## amorphous SiO2 surface model (OH coverage = 4.1 nm⁻²), loss peak (mostly the rock of CH3 bonded to N) in the infrared difference spectrum (after less before, reacting groups only, field normal to the surface, 20 cm-1 line width) of the step (O)2Hf(NEtMe)2* + H2O → (O)2Hf(NEtMe)(OH)* + HNEtMe (earlier: Hf(NEtMe)4 binds at O-H and loses NEtMe as HNEtMe, then the grafted group loses NEtMe as HNEtMe to another O-H), cell area 1.5 nm²
r2SCAN+rVV10 results
remark: such values missed their lab check in r2SCAN+rVV10; one small patch, and a learned potential made the glass; the product may have lower forms
harmonic frequency: 1237 cm⁻¹

## grain-boundary diffusion of Sn along the Σ11 (113)[1-10] symmetric tilt boundary of fcc Rh
r²SCAN results
remark: this method missed its lab check
activation enthalpy of diffusion in the [1-10] direction, including any defect formation enthalpy: 2.32 eV
activation enthalpy of diffusion in the [33-2] direction, including any defect formation enthalpy: 3.10 eV
change in diffusion activation energy from bulk to boundary (direction of lowest activation energy): -1.10 eV
difference between grain-boundary and bulk activation energies plus segregation energy (lowest-barrier direction): -1.39 eV

## the reaction RuCl2(CO)3* → RuCl(CO)3* + Cl* on Al-terminated RuAl(100) precovered with 3.7 Cl per nm², 1.07 nm² cell
r2SCAN+rVV10//rev-vdW-DF2 results
remark: the same calculation in rev-vdW-DF2 missed its lab check on clean surfaces' barriers; the barrier may be too high, as the path starts above the reactants' lowest state; the search may have missed a lower arrangement of the layer
reaction barrier measured from the adsorbed reactant: 0.99 eV
apparent activation energy relative to the gas-phase reactant: -3.34 eV

## monoclinic (P21/c) ZrO2 with La on 6.25% of cation sites and Cl on 3.12% of anion sites, cell and ions relaxed to zero stress, single Zr30La2O62Cl2 SQS cell
r2SCAN+rVV10 results
ECN of Cl: 3.7
mean bond length around Cl: 2.652 Å

## indium aluminum arsenide (In3AlAs4) (space group P-43m), Be replacing In, ordered alloy
DD-RSH-CAM + a hydrogenic model with r2SCAN's band mass results
remark: spin-orbit coupling matters here, and is left out; this method missed its lab check
acceptor ionization energy (0/−): 0.04 eV
(0/−) thermodynamic transition level below the conduction band edge: 1.11 eV

## Ta_W in free-standing monolayer 2H-WS2 under 2% biaxial tensile strain
HSE06 results
remark: not checked against measurements
neutral formation energy from bcc Ta and bcc W: -0.83 eV

## ferroelectric orthorhombic hafnium oxide, Si–vacancy defect pair (Si_Hf–V_O), charge -1, spin 1/2, on the O site with 3 Hf at a mean 2.10 Å, about C1 symmetry, nucleus: O with 3 Hf at 2.02 to 2.09 Å, 3.05 Å from the atom with the most spin
HSE06 results
remark: the electron may be partly the host's own; the sign means little, as η is near 1
¹⁷O NQCC: -0.88 MHz
asymmetry of the EFG tensor: 0.90

## protonolysis reaction SiH2I2(g) + HN(CH3)2(g) → SiHI2N(CH3)2(g) + H2(g)
CCSD(T)//ωB97X-D3(BJ) results
heat of reaction ΔH at 298 K: -66.7 kJ/mol

## In-Ga-Zn oxide (amorphous, 10:1:1 metal atomic ratio), nearest metal to an H on metal at an O vacancy holding two H (charge 0)
LAK ΔSCF on r2SCAN geometries results
remark: not checked against measurements; a learned potential made the glass; some sites include a lasting rearrangement of the glass
In 3d BE shift vs. the defect-free film's In mean (average of 10 In sites): 0.03 eV
In 3d binding energy minus its mean value in the defect-free film (minimum over 10 In sites): -0.28 eV
In 3d core-level binding energy shift relative to the In average in the defect-free film (maximum over 10 sites where the atom is In): 0.38 eV
1σ scatter in ΔE_B(In 3d) over 10 sites where the atom is In: 0.26 eV
average In 3d binding energy of the 3 sites bonded to 4 O and 1 H minus the average for In in the defect-free film: -0.03 eV
average In 3d binding energy of the 5 sites bonded to 5 O and 1 H minus the average for In in the defect-free film: 0.01 eV

## gas-phase formation of MoO2FI and SiH2FI from MoO2F2 and SiH2I2 via ligand exchange
ωB97X-D3(BJ) results
reacting Mo-F bond length in reactant 1: 1.84 Å
Mayer bond order of the reacting Mo-F bond in the first reactant: 0.82
q_Hirshfeld(Mo) in the first reactant: 1.10 e
second reactant's reacting Si–I bond length: 2.41 Å
Mayer's bond order for the reacting silicon-iodine bond in the second-listed reactant: 1.18
net atomic charge of Si in the second reactant from Hirshfeld analysis: 0.24 e

## Si(100)-(2×1), with one Br on each dimer atom, etch step (*Si)2(*SiBr)SiBr + H2O(g) → (*Si)2(*SiBr)Si(OH) + HBr(g) (H2O replacing Br), 1.18 nm² cell
HSE06-D3(BJ)//r2SCAN+rVV10 results
remark: its k-points omit Γ, so the gap may be too wide
theoretical initial thin-slab band gap including surface states: 1.93 eV
E_HOMO − E_vac of the slab before reaction: -6.26 eV
E_LUMO − E_vac of the slab before reaction: -4.33 eV
theoretical thin-slab band gap including surface states after the reaction step and removal of any gaseous product: 1.94 eV
vacuum-aligned highest occupied level of the product slab, free of gaseous products: -6.23 eV
lowest unoccupied energy level of the slab relative to vacuum after the reaction step and removal of any gaseous product: -4.29 eV

## gaseous Te(CF3), name: (trifluoromethyl)tellurium
binary-encounter-Bethe (BEB) theory on G0W0 levels//ωB97X-D3(BJ) results
remark: not checked against measurements
total ionisation cross section σ_ion for 70 eV electrons: 9.58 Å²
total ionisation cross section σ_ion for 100 eV electrons: 9.57 Å²
total ionisation cross section σ_ion for 200 eV electrons: 8.02 Å²
total ionisation cross section σ_ion for 500 eV electrons: 4.98 Å²
total ionisation cross section σ_ion for 1000 eV electrons: 3.10 Å²